Calculated properties

With r²SCAN+SOC, we obtain for a neutral Sb-on-Sn antisite in Sc5Sn2Sb [I4/mcm] (32-atom cell) a DOS within ~0.4 eV of E_F of 1.064 states/eV per atom. Calculations on B2FeTa2 [P4/mbm] with HSE06 yield a DOS within ~0.4 eV of E_F of 0.214 states/eV per atom, a spin polarisation near the Fermi level of -7.52 % and a maximum atom-resolved spin moment of 2.720 μ_B. Calculations on the AuBi4Pd2 (10-11) surface [R-3m] (d_slab = 11.8 Å) with LDA (remark: doubtful) yield a DOS within ~0.2 eV of E_F of 0.335 states/eV per atom. With PBEsol, we obtain for Ca2In3MgSr2 [R3m] a B_0 of 32 GPa. Calculations on the (100) surface of ScIn3AlN5 [Imm2] (6.9 Å film) with vdW-DF3-opt1 yield an electron affinity χ of 4.58 eV. With PBEsol, we obtain for a neutral Sb-on-Ni antisite defect (Sb_Ni) (next to 8 Ni and 4 Sb) in InNi6Sb [P4/mmm] (32-atom cell, μ_i = μ_i(pure element)) a ΔE_f of 2.79 eV. Calculations on La6PS5 [C2/m] with r2SCAN yield a formation enthalpy of -2.38 eV per atom. With PBEsol, we obtain for Cd2Ir2AlSn3 [Cm] a mean atomic volume of 19.6 A^3/atom. Calculations on a neutral P-on-Ga antisite defect (P_Ga) (site 2 of 4) in Ga4NP3 [P3m1] (32-atom cell, μ_i = μ_i(pure element)) with r²SCAN+D3(BJ) (remark: doubtful: it includes the strain energy of another functional's geometry) yield a ΔE_f of 1.76 eV. With HSE12s, we obtain for the FeGaGe (010) surface [Fddd] (d_slab = 4.3 Å) a net magnetization of 1.00 μB per atom. Calculations on the neutral Zn self-interstitial (Zn_i) in S3TeZn4 [Amm2] (cell size N_atoms = 32) with HSE06 yield a largest host-atom relaxation distance of 1.076 Å. Calculations on the Ba2Bi2Sn (100) surface [P4/mbm] (d_slab = 16.8 Å) with r²SCAN+SOC yield an electron work function of 2.87 eV.